With HSE06, we obtain for Si incorporated on the Al sublattice neighboring Si incorporated on the Al sublattice in sapphire (Al$_2$O$_3$) (charge -1, spin 1/2, about C3 symmetry, nucleus: O with 1 Si at 1.79 Å and 3 Al at 1.85 to 2.03 Å, 1.79 Å from the atom with the most spin, mean of 3 alike) (remark: this charge is never the stable one) a p-projected spin magnetization within the atom's PAW sphere of 0.049 electrons.
With HSE06, we obtain for Se incorporated on the O sublattice in monoclinic HfO$_2$ (P2$_1$/c) (charge +1, spin 1/2, on the O site with 3 Hf at a mean 2.08 Å, about C1 symmetry, nucleus: O with 3 Hf at 2.08 to 2.16 Å, 3.02 Å from the atom with the most spin) (remark: this charge is never the stable one) a p-projected spin magnetization within the atom's PAW sphere of 0.019 electrons.